Q: What does PBEsol on rescaled r2SCAN geometries give for cubic AlSc in Pm-3m, no. 221 (remark: not checked against measurements)?
A: The bulk ballistic G/A along [010] (T = 300 K) is 0.372 ×10¹⁵ S/m².

Task: estimate the RPBE on rescaled r2SCAN geometries result for hexagonal tantalum disilicide in P6222, no. 180 (remark: not checked against measurements).
Answer: bulk ballistic G/A along [1-210] (T = 300 K) 0.370 ×10¹⁵ S/m²

Q: What does RPBE on rescaled r2SCAN geometries give for cubic gold dialuminide in Fm-3m, no. 225 (remark: not checked against measurements)?
A: The bulk ballistic G/A along [1-10] (T = 300 K) is 0.698 ×10¹⁵ S/m².

Q: What does RPBE on rescaled r2SCAN geometries give for Ti in P63/mmc (remark: not checked against measurements)?
A: The bulk ballistic G/A along [1-100] (T = 300 K) is 0.601 ×10¹⁵ S/m².

Q: What does r²SCAN give for trigonal Al3Pt2 in P-3m1, no. 164 (remark: not checked against measurements)?
A: The bulk ballistic G/A along [0001] (T = 300 K) is 0.320 ×10¹⁵ S/m².

Task: estimate the PBEsol + non-self-consistent spin-orbit coupling on rescaled r2SCAN geometries result for cubic tantalum(III) nitride in Fm-3m, no. 225 (remark: not checked against measurements).
Answer: bulk ballistic G/A along [001] (T = 300 K) 1.41 ×10¹⁵ S/m²

Q: What does r²SCAN give for trigonal Al3Ni2 in P-3m1, no. 164 (remark: not checked against measurements)?
A: The bulk ballistic G/A along [10-10] (T = 300 K) is 0.575 ×10¹⁵ S/m².